crystal, case, theory, remark, result
isolated system of one neutral sodium atom and one neutral lanthanum atom, "lowest-energy state found, with respect to the isolated atoms", scalar-relativistic Hartree-Fock, not checked against measurements, interaction energy at a separation of 0.2 Å 10790.4 eV; interaction energy at a separation of 0.25 Å 6652.5 eV; interaction energy at a separation of 0.3 Å 4421.7 eV; interaction energy at a separation of 0.35 Å 3056.3 eV; interaction energy at a separation of 0.4 Å 2151.9 eV; interaction energy at a separation of 0.45 Å 1555.8 eV
isolated system of one neutral carbon atom and one neutral bromine atom, "lowest-energy state found, with respect to the isolated atoms", scalar-relativistic MP2, not checked against measurements, interaction energy at a separation of 0.9 Å 62.89 eV; interaction energy at a separation of 1 Å 36.71 eV; interaction energy at a separation of 1.1 Å 20.19 eV; interaction energy at a separation of 1.2 Å 9.999 eV; interaction energy at a separation of 1.3 Å 3.837 eV; interaction energy at a separation of 1.4 Å 0.208 eV
isolated neutral Rb–Rb atom pair, "lowest-energy state found, with respect to the isolated atoms", scalar-relativistic LDA, not checked against measurements, interaction energy at a separation of 3.5 Å -0.511 eV
an isolated pair of neutral K and Cu atoms, "lowest electronic state found, relative to the separate atoms", scalar-relativistic ωB97M-V, not checked against measurements, interaction energy at a separation of 1.1 Å 46.41 eV; interaction energy at a separation of 1.2 Å 29.78 eV; interaction energy at a separation of 1.3 Å 19.01 eV; interaction energy at a separation of 1.4 Å 12.10 eV; interaction energy at a separation of 1.5 Å 7.677 eV; interaction energy at a separation of 1.6 Å 4.834 eV
isolated system of one neutral sodium atom and one neutral ruthenium atom, "lowest-energy state found, with respect to the isolated atoms", scalar-relativistic MP2, not checked against measurements, interaction energy at a separation of 0.25 Å 5555.4 eV; interaction energy at a separation of 0.3 Å 3617.3 eV; interaction energy at a separation of 0.35 Å 2484.5 eV; interaction energy at a separation of 0.4 Å 1782.0 eV; interaction energy at a separation of 0.45 Å 1305.7 eV; interaction energy at a separation of 0.5 Å 954.6 eV
isolated system of one neutral selenium atom and one neutral tellurium atom, "lowest-energy state found, with respect to the isolated atoms", scalar-relativistic CCSD(T), not checked against measurements, interaction energy at a separation of 0.35 Å 7121.3 eV; interaction energy at a separation of 0.8 Å 533.8 eV; interaction energy at a separation of 0.9 Å 327.4 eV; interaction energy at a separation of 1 Å 206.9 eV; interaction energy at a separation of 1.1 Å 134.7 eV; interaction energy at a separation of 1.2 Å 89.36 eV
isolated system of one neutral vanadium atom and one neutral chromium atom, "lowest-energy state found, with respect to the isolated atoms", scalar-relativistic r2SCAN, not checked against measurements, interaction energy at a separation of 0.2 Å 10327.4 eV; interaction energy at a separation of 0.25 Å 6376.1 eV; interaction energy at a separation of 0.3 Å 4085.3 eV; interaction energy at a separation of 0.35 Å 2732.6 eV; interaction energy at a separation of 0.4 Å 1909.6 eV; interaction energy at a separation of 0.45 Å 1388.5 eV
isolated system of one neutral scandium atom and one neutral gold atom, "lowest-energy state found, with respect to the isolated atoms", scalar-relativistic PBE0, not checked against measurements, interaction energy at a separation of 0.3 Å 9370.0 eV; interaction energy at a separation of 0.35 Å 6282.9 eV; interaction energy at a separation of 0.4 Å 4317.6 eV; interaction energy at a separation of 0.45 Å 3043.4 eV; interaction energy at a separation of 0.5 Å 2204.4 eV; interaction energy at a separation of 0.6 Å 1232.5 eV
isolated system of one neutral selenium atom and one neutral barium atom, "lowest-energy state found, with respect to the isolated atoms", scalar-relativistic LDA, not checked against measurements, interaction energy at a separation of 0.3 Å 10960.5 eV; interaction energy at a separation of 0.35 Å 7455.7 eV; interaction energy at a separation of 0.4 Å 5132.7 eV; interaction energy at a separation of 0.45 Å 3622.5 eV; interaction energy at a separation of 0.5 Å 2650.1 eV; interaction energy at a separation of 0.6 Å 1520.7 eV
isolated system of one neutral silicon atom and one neutral titanium atom, "lowest-energy state found, with respect to the isolated atoms", scalar-relativistic Hartree-Fock, not checked against measurements, interaction energy at a separation of 1 Å 75.26 eV; interaction energy at a separation of 1.1 Å 48.47 eV; interaction energy at a separation of 1.2 Å 31.84 eV; interaction energy at a separation of 1.3 Å 21.59 eV; interaction energy at a separation of 1.4 Å 14.72 eV; interaction energy at a separation of 1.5 Å 10.10 eV
isolated system of one neutral lanthanum atom and one neutral mercury atom, "lowest-energy state found, with respect to the isolated atoms", scalar-relativistic ωB97M-V, not checked against measurements, interaction energy at a separation of 2.6 Å 0.508 eV; interaction energy at a separation of 2.8 Å 0.088 eV; interaction energy at a separation of 3 Å -0.051 eV
isolated system of one neutral carbon atom and one neutral rhenium atom, "lowest-energy state found, with respect to the isolated atoms", scalar-relativistic ωB97M-V, not checked against measurements, interaction energy at a separation of 0.2 Å 7129.4 eV; interaction energy at a separation of 0.25 Å 4350.8 eV; interaction energy at a separation of 0.3 Å 2838.8 eV; interaction energy at a separation of 0.35 Å 1915.4 eV; interaction energy at a separation of 0.4 Å 1324.4 eV; interaction energy at a separation of 0.45 Å 940.1 eV
isolated system of one neutral iron atom and one neutral rubidium atom, "lowest-energy state found, with respect to the isolated atoms", scalar-relativistic r2SCAN, not checked against measurements, interaction energy at a separation of 0.6 Å 883.9 eV; interaction energy at a separation of 0.7 Å 519.5 eV; interaction energy at a separation of 0.8 Å 302.9 eV; interaction energy at a separation of 0.9 Å 179.1 eV; interaction energy at a separation of 1 Å 110.8 eV; interaction energy at a separation of 1.1 Å 69.79 eV
isolated system of one neutral hydrogen atom and one neutral titanium atom, "lowest-energy state found, with respect to the isolated atoms", scalar-relativistic Hartree-Fock, not checked against measurements, interaction energy at a separation of 0.25 Å 375.1 eV; interaction energy at a separation of 0.3 Å 258.6 eV; interaction energy at a separation of 0.35 Å 181.9 eV; interaction energy at a separation of 0.4 Å 130.0 eV; interaction energy at a separation of 0.45 Å 94.52 eV; interaction energy at a separation of 0.5 Å 69.86 eV
isolated system of one neutral aluminum atom and one neutral yttrium atom, "lowest-energy state found, with respect to the isolated atoms", scalar-relativistic ωB97M-V, not checked against measurements, interaction energy at a separation of 1.8 Å 4.808 eV; interaction energy at a separation of 2 Å 2.196 eV; interaction energy at a separation of 2.2 Å 0.624 eV; interaction energy at a separation of 2.4 Å -0.475 eV
isolated system of one neutral scandium atom and one neutral silver atom, "lowest-energy state found, with respect to the isolated atoms", scalar-relativistic CCSD(T), not checked against measurements, interaction energy at a separation of 1.3 Å 34.88 eV; interaction energy at a separation of 1.4 Å 22.98 eV; interaction energy at a separation of 1.5 Å 14.95 eV; interaction energy at a separation of 1.6 Å 9.692 eV; interaction energy at a separation of 1.8 Å 3.852 eV; interaction energy at a separation of 2 Å 1.089 eV
an isolated pair of neutral As and Xe atoms, "lowest electronic state found, relative to the separate atoms", scalar-relativistic CCSD(T), not checked against measurements, interaction energy at a separation of 0.8 Å 535.4 eV; interaction energy at a separation of 0.9 Å 332.9 eV; interaction energy at a separation of 1 Å 215.1 eV; interaction energy at a separation of 1.1 Å 144.2 eV; interaction energy at a separation of 1.2 Å 98.96 eV; interaction energy at a separation of 1.3 Å 68.70 eV
isolated system of one neutral sodium atom and one neutral krypton atom, "lowest-energy state found, with respect to the isolated atoms", scalar-relativistic PBE0, not checked against measurements, interaction energy at a separation of 3 Å 0.134 eV; interaction energy at a separation of 3.25 Å 0.077 eV; interaction energy at a separation of 3.5 Å 0.044 eV
isolated system of one neutral ruthenium atom and one neutral indium atom, "lowest-energy state found, with respect to the isolated atoms", scalar-relativistic ωB97M-V, not checked against measurements, interaction energy at a separation of 0.8 Å 593.4 eV; interaction energy at a separation of 0.9 Å 364.4 eV; interaction energy at a separation of 1 Å 233.5 eV; interaction energy at a separation of 1.1 Å 152.6 eV; interaction energy at a separation of 1.2 Å 100.2 eV; interaction energy at a separation of 1.3 Å 65.68 eV
an isolated pair of neutral Se and Br atoms, "lowest electronic state found, relative to the separate atoms", scalar-relativistic PBE0, not checked against measurements, interaction energy at a separation of 0.7 Å 597.0 eV; interaction energy at a separation of 0.8 Å 353.0 eV; interaction energy at a separation of 0.9 Å 221.2 eV; interaction energy at a separation of 1 Å 143.9 eV; interaction energy at a separation of 1.1 Å 94.80 eV; interaction energy at a separation of 1.2 Å 62.17 eV
isolated system of one neutral molybdenum atom and one neutral lutetium atom, "lowest-energy state found, with respect to the isolated atoms", scalar-relativistic r2SCAN, not checked against measurements, interaction energy at a separation of 0.8 Å 584.6 eV; interaction energy at a separation of 0.9 Å 347.1 eV; interaction energy at a separation of 1 Å 207.9 eV; interaction energy at a separation of 1.1 Å 126.2 eV; interaction energy at a separation of 1.2 Å 77.43 eV; interaction energy at a separation of 1.3 Å 47.64 eV
an isolated pair of neutral Ar and Ge atoms, "lowest electronic state found, relative to the separate atoms", scalar-relativistic r2SCAN, not checked against measurements, interaction energy at a separation of 1.8 Å 4.028 eV; interaction energy at a separation of 2 Å 1.775 eV; interaction energy at a separation of 2.2 Å 0.732 eV; interaction energy at a separation of 2.4 Å 0.257 eV; interaction energy at a separation of 2.6 Å 0.050 eV; interaction energy at a separation of 2.8 Å -0.030 eV
isolated system of one neutral gallium atom and one neutral tin atom, "lowest-energy state found, with respect to the isolated atoms", scalar-relativistic ωB97M-V, not checked against measurements, interaction energy at a separation of 2.2 Å -0.878 eV; interaction energy at a separation of 2.4 Å -1.643 eV
isolated system of one neutral niobium atom and one neutral iodine atom, "lowest-energy state found, with respect to the isolated atoms", scalar-relativistic PBE0, not checked against measurements, interaction energy at a separation of 0.8 Å 625.6 eV; interaction energy at a separation of 0.9 Å 398.6 eV; interaction energy at a separation of 1 Å 264.2 eV; interaction energy at a separation of 1.1 Å 178.2 eV; interaction energy at a separation of 1.2 Å 121.0 eV; interaction energy at a separation of 1.3 Å 82.82 eV